| Formula | Space group | System | Theory | Remark | Result |
|---|---|---|---|---|---|
| As1 Ge1 Mg1 O8 Sb1 | Cm | - | MACE-MPA-0 (machine-learned potential) | - | volume per atom 12.5 A^3/atom |
| Hg1 Se1 Te1 Zn1 | P3m1 | - | BLYP | - | volume per atom 31.2 A^3/atom |
| Al7 N4 Sb3 | R3m | - | AM05 | doubtful | N(E) within ~0.4 eV of EF 0.200 states/eV per atom |
| Br2 Ca1 Cl2 Rb2 | I4/mmm | - | mBEEF | - | volume per atom 36.4 A^3/atom |
| Mo1 Se1 Te1 | Pm | - | LDA | - | theoretical bandgap energy 0.83 eV |
| S4 Sn1 Zn2 | I-4 | - | SevenNet-l3i5+D3(BJ) (machine-learned potential) | - | B0 45 GPa |
| Au2 Br4 Cs5 Rb1 | C2 | - | PBEsol | - | average ε∞ 3.035; n∞ (orientational average) 1.742 |
| P4Se3 | Pnma | - | DD-RSH-CAM | - | theoretical direct gap Eg,dir 2.843 eV |
| Al1 Pt1 Ta1 | F-43m | - | r2SCAN | - | effective mass of electrons 0.18 mₑ |
| Mo1 Ru1 Ti1 V1 | F-43m | fixed TiVMoCo cell | M06-SX | - | N(E) within ~0.2 eV of EF 0.543 states/eV per atom; mean Fermi speed 6.108 10⁵ m/s |
| Cs1 Hg1 K1 Te1 | F-43m | - | r2SCAN | - | ΔHf -0.90 eV per atom |
| ordered MgS0.5Se0.5 | P-4m2 | +0.5% (100) biaxial strain | M05 | - | theoretical bandgap energy 5.26 eV |